Calculated properties

Q: What does DD-PBE0 on HSE06 geometries give for a defect pair of a Be-for-Ga substitution and a P-for-N substitution in wurtzite GaN (charge 0, spin 1/2, about Cs symmetry, nucleus: Ga with 3 N at 1.92 to 1.94 Å and 1 P at 2.24 Å, 2.24 Å from the atom with the most spin, mean of 2 alike) (remark: the sign means little, as η is near 1)?
A: The ⁶⁹Ga nuclear quadrupole coupling eQV_zz/h is -7.08 MHz.